a-HfO2 with an OH site density of 6.7 sites/nm², trimethylgallium adsorbed on a full inhibitor layer of butanethiol (bound by BuSH + OH* → C4H9S* + H2O; 3.3 per nm²), less one molecule per cell,, A = 1.19 nm² per cell / transition-state theory on optB88-vdW//r2SCAN+rVV10 (remark: not checked against measurements; one patch of a glass that a learned potential made; with estimated vibrations) / Arrhenius activation energy of molecular desorption (250 °C) 1.00 eV / log10 of the rate constant of molecular desorption in s⁻¹ (150 °C) 7.3 / log10 of the rate constant of molecular desorption in s⁻¹ (250 °C) 9.5 / log10 of the rate constant of molecular desorption in s⁻¹ (350 °C) 11.1
bare TiN(100) slab, reaction [C4H9S]* + AlH3(NMe3) → H* + [C4H9S]AlH2(NMe3) (AlH3(NMe3) = trihydrido(trimethylamine)aluminium) at a full inhibitor layer of butanethiol (bound by BuSH → C4H9S* + ½ H2; 5.6 per nm²), less one molecule per cell,, lateral cell area 1.78 nm², under 10 Pa of gas / transition-state theory on optB88-vdW//r2SCAN+rVV10 (remark: not checked against measurements; from a constrained structure, not a true saddle; its electronic state is in doubt; the products lie above the transition state; the reference layer relaxed to a lower form; the separated products may be too high; the top may be a constrained point on the way into the layer; with estimated vibrations) / log10 of the net rate per site in s⁻¹, ignoring competing reactions (150 °C) -7.2 / log10 of the net rate per site in s⁻¹, ignoring competing reactions (250 °C) -4.6 / log10 of the net rate per site in s⁻¹, ignoring competing reactions (350 °C) -3.0